Relaxed structures from a DFT study of these cases, among others:
- the reaction ZrH3* + F* + H2(g) → ZrH4* + HF(g) at the added Zr atom (originally bonded to 6 F) on β-ZrF4(100) with one added ZrF4 unit
- the reaction ZrH4* → ZrH4(g) at the added Zr atom (originally bonded to 6 F) on β-ZrF4(100) with one added ZrF4 unit
- the reaction Zr* + 4 F* → ZrF4(g) at the added Zr atom (originally bonded to 6 F) on β-ZrF4(100) with one added ZrF4 unit
- the reaction Zr* + 4 F* + 4 H2(g) → ZrH4(g) + 4 HF(g) at the added Zr atom (originally bonded to 6 F) on β-ZrF4(100) with one added ZrF4 unit
- the etch reaction ZrF4(s) + 4 H2(g) → ZrH4(g) + 4 HF(g) of bulk ZrF4 (C2/c)
- the reaction ZrH3* + F* + SiH4(g) → ZrH4* + SiH3F(g) at the added Zr atom (originally bonded to 6 F) on β-ZrF4(100) with one added ZrF4 unit
- the reaction Zr* + 4 F* + 4 SiH4(g) → ZrH4(g) + 4 SiH3F(g) at the added Zr atom (originally bonded to 6 F) on β-ZrF4(100) with one added ZrF4 unit
- the added Zr atom (originally bonded to 6 F) carrying 3 H (the surface has 3 F fewer) on β-ZrF4(100) with one added ZrF4 unit

They can include metastable forms and reference structures, such as a clean host or a free molecule. Learned potentials proposed many of the starting structures, and made any amorphous part.

A slab (F128H4Zr33), relaxed in r2SCAN+rVV10 with the first 54 atoms held:
165
Lattice="12.5928 0 0 3.1541 12.1914 0 0 0 35" pbc="T T F"
F 8.293 0.229 6.013
F 3.203 1.425 6
F 3.574 6.325 6.014
F 11.076 7.521 6
F 10.513 4.226 6.604
F 6.764 6.041 6.618
F 5.794 10.322 6.604
F 14.638 12.137 6.617
F 1.495 4.386 6.896
F 9.369 10.482 6.896
F 5.878 0.895 7.079
F 13.751 6.991 7.079
F 4.005 3.724 7.285
F 11.879 9.819 7.285
Zr 4.113 1.719 7.613
Zr 2.83 5.574 7.57
Zr 11.987 7.815 7.613
Zr 10.704 11.67 7.57
F 10.845 2.102 8.087
F 6.126 8.197 8.088
F 8.74 5.354 8.188
F 4.021 11.45 8.188
F 11.486 5.972 8.32
F 6.767 12.068 8.32
F 4.787 5.819 8.4
F 12.66 11.915 8.4
Zr 11.532 0.152 8.48
Zr 10.416 4.125 8.471
Zr 6.812 6.248 8.48
Zr 5.697 10.221 8.471
F 7.436 0.999 9.049
F 2.662 2.151 9
F 2.717 7.094 9.049
F 10.536 8.247 9.001
F 0.376 1.393 9.327
F 5.309 2.244 9.284
F 8.855 3.015 9.265
F 12.305 3.808 9.312
F 6.688 4.335 9.289
F 8.249 7.488 9.327
F 13.182 8.34 9.285
F 4.135 9.111 9.265
F 7.586 9.904 9.312
F 14.561 10.431 9.289
F 2.225 4.56 9.396
F 10.1 10.656 9.396
F 10.72 0.757 10.428
Zr 7.088 2.545 10.386
Zr 1.327 2.974 10.4
F 10.132 5.055 10.414
F 6.001 6.853 10.428
Zr 2.369 8.641 10.386
Zr 9.201 9.069 10.4
F 5.413 11.15 10.414
F 14.031 7.045 11.405
F 9.724 7.304 11.434
F 6.231 0.976 11.479
F 1.829 1.192 11.451
F 8.655 1.631 11.468
F 3.085 3.346 11.502
F 5.607 3.503 11.532
F 8.036 4.026 11.481
F 13.405 4.643 11.527
F 3.908 7.738 11.511
F 7.549 8.573 11.538
F 10.998 9.457 11.466
F 3.304 10.144 11.489
F 8.708 10.753 11.54
F 12.282 2.459 11.566
F 13.482 9.548 11.556
Zr 9.389 5.404 12.342
F 7.502 6.184 12.302
Zr 4.669 11.489 12.346
F 12.22 0.095 12.369
Zr 10.6 1.469 12.363
F 10.302 3.496 12.396
Zr 5.9 7.564 12.378
F 5.564 9.592 12.4
F 6.67 11.817 12.743
F 5.088 5.706 12.795
F 11.413 5.687 12.774
F 12.968 11.784 12.778
Zr 13.416 5.98 13.132
F 10.602 11.32 13.147
F 4.639 1.794 13.166
Zr 4.312 3.807 13.164
F 2.691 5.167 13.178
Zr 12.154 9.905 13.159
Zr 8.684 12.071 13.188
F 12.469 7.878 13.268
F 2.241 7.452 13.765
F 9.252 1.812 13.938
F 9.412 6.763 13.92
F 10.447 9.029 13.926
F 1.504 0.642 13.98
F 2.68 2.801 14.042
F 6.269 3.652 14.016
F 13.067 3.964 13.965
F 8.633 4.373 14.031
F 7.118 7.932 14.003
F 14.118 9.842 13.981
F 8.304 10.191 13.99
F 6.883 1.218 14.095
F 11.769 1.83 14.099
F 4.621 7.941 14.068
F 3.957 10.428 14.112
Zr 3.013 8.823 15.049
F 4.798 0.234 15.144
Zr 0.966 2.311 15.121
Zr 7.834 2.78 15.124
F 4.205 4.532 15.104
F 13.045 6.122 15.125
Zr 8.872 8.402 15.168
F 12.055 10.62 15.226
F 10.894 7.617 15.843
F 13.724 8.341 15.929
F 9.671 3.182 16.04
F 8.039 6.67 16.034
F 9.625 10.311 16.043
F 3.298 6.99 16.11
F 12.745 0.631 16.207
F 8.335 0.999 16.228
F 6.034 2.293 16.2
F 1.924 3.889 16.196
F 7.202 9.223 16.158
F 2.57 1.459 16.285
F 14.993 10.351 16.429
F 12.219 2.997 16.519
F 4.57 9.128 16.495
F 7.457 4.213 16.562
Zr 4.488 1.225 17.037
Zr 3.391 5.134 17.026
F 5.425 5.628 17.04
Zr 12.48 7.094 17.038
H 9.128 8.311 17.046
Zr 11.089 11.294 16.97
F 11.512 5.273 17.052
F 6.825 11.505 17.224
F 4.075 3.22 17.435
F 6.272 0.178 17.505
F 14.078 5.893 17.535
H 11.303 9.369 17.512
F 13.01 11.539 17.703
Zr 6.03 9.736 17.844
Zr 10.667 3.5 17.912
Zr 7.357 5.886 17.871
F 4.463 11.239 17.95
Zr 15.102 11.79 17.855
F 6.299 7.693 18.056
F 9.239 5.04 18.154
F 11.532 1.479 18.379
F 13.274 8.183 18.413
F 10.981 7.173 18.541
F 9.179 2.466 18.555
F 7.988 9.76 18.702
H 10.49 10.728 18.749
H 8.485 7.266 18.847
F 4.287 1.135 18.911
F 3.6 5.381 18.877
Zr 9.802 8.794 18.851
F 6.756 5.059 19.445
F 11.631 3.997 19.462
F 5.494 9.601 19.643
F 15 11.08 19.587
F 9.993 8.705 20.724
